Calculated properties

formula	symmetry	functional	result
BaNiSe2O6	#15	r²SCAN+U	local magnetic moment on Ni 1.65 Bohr magnetons
Pd6MnAs	#123	r2SCAN meta-GGA	local magnetic moment on Mn 4.23 Bohr magnetons
Zn2Rb3CsF9	#164	r2SCAN meta-GGA	local magnetic moment on Zn 0.15 Bohr magnetons
AmAl2EuO6	#44	r2SCAN meta-GGA	local magnetic moment on Eu 6.16 Bohr magnetons; local magnetic moment on Am 5.32 Bohr magnetons
ReLiBr6	#12	r²SCAN+rVV10	local magnetic moment on Re 1.41 Bohr magnetons
Cu4Pt3Ni2	#12	r2SCAN meta-GGA	local magnetic moment on Ni 0.84 Bohr magnetons
InVTi6	#166	r2SCAN meta-GGA	local magnetic moment on V -2.08 Bohr magnetons; local magnetic moment on In -0.08 Bohr magnetons
C18H24CuN2O16S2	P-1	r²SCAN+rVV10	local magnetic moment on Cu 0.72 Bohr magnetons